DFT results

Compound, System, Functional, Result
two-atom system of uncharged Ni and Ru in free space, most stable electronic state found, scalar-relativistic r²SCAN, ε_HOMO(R = 1.3 Å) -4.23 eV; ε_HOMO(R = 1.4 Å) -4.18 eV; ε_HOMO(R = 1.5 Å) -3.88 eV; ε_HOMO(R = 1.6 Å) -4.16 eV; ε_HOMO(R = 1.8 Å) -3.90 eV; ε_HOMO(R = 2 Å) -3.85 eV
two-atom system of uncharged Ba and Re in free space, most stable electronic state found, scalar-relativistic r²SCAN, ε_HOMO(R = 1.5 Å) -4.37 eV; ε_HOMO(R = 1.6 Å) -3.76 eV; ε_HOMO(R = 1.8 Å) -2.95 eV; ε_HOMO(R = 2 Å) -3.35 eV; ε_HOMO(R = 2.2 Å) -3.54 eV; ε_HOMO(R = 2.4 Å) -3.41 eV
an isolated pair of neutral O and F atoms, lowest electronic state found, scalar-relativistic r²SCAN, ε_HOMO(R = 0.3 Å) -5.21 eV; ε_HOMO(R = 0.35 Å) -4.91 eV; ε_HOMO(R = 0.4 Å) -4.63 eV; ε_HOMO(R = 0.45 Å) -3.89 eV; ε_HOMO(R = 0.5 Å) -3.38 eV; ε_HOMO(R = 0.6 Å) -2.74 eV
two-atom system of uncharged He and B in free space, most stable electronic state found, scalar-relativistic r²SCAN, ε_HOMO(R = 2 Å) -4.47 eV; ε_HOMO(R = 2.2 Å) -4.50 eV; ε_HOMO(R = 2.4 Å) -4.53 eV; ε_HOMO(R = 2.6 Å) -4.55 eV
an isolated pair of neutral Sc and Sn atoms, lowest electronic state found, scalar-relativistic r²SCAN, ε_HOMO(R = 0.6 Å) -3.76 eV; ε_HOMO(R = 0.7 Å) -3.21 eV; ε_HOMO(R = 0.8 Å) -2.26 eV; ε_HOMO(R = 0.9 Å) -3.67 eV; ε_HOMO(R = 1 Å) -3.68 eV; ε_HOMO(R = 1.1 Å) -3.64 eV
two-atom system of uncharged Ni and Hf in free space, most stable electronic state found, scalar-relativistic r²SCAN, ε_HOMO(R = 0.7 Å) -3.56 eV; ε_HOMO(R = 0.8 Å) -4.56 eV; ε_HOMO(R = 0.9 Å) -4.36 eV; ε_HOMO(R = 1 Å) -4.24 eV; ε_HOMO(R = 1.1 Å) -4.11 eV; ε_HOMO(R = 1.2 Å) -3.95 eV
two-atom system of uncharged As and Sn in free space, most stable electronic state found, scalar-relativistic r²SCAN, ε_HOMO(R = 2.2 Å) -5.75 eV
isolated neutral Rh–Rh atom pair, most stable electronic state found, scalar-relativistic r²SCAN, ε_HOMO(R = 1.4 Å) -4.11 eV; ε_HOMO(R = 1.5 Å) -3.52 eV; ε_HOMO(R = 1.6 Å) -4.00 eV; ε_HOMO(R = 1.8 Å) -4.72 eV; ε_HOMO(R = 2 Å) -4.98 eV; ε_HOMO(R = 2.2 Å) -4.90 eV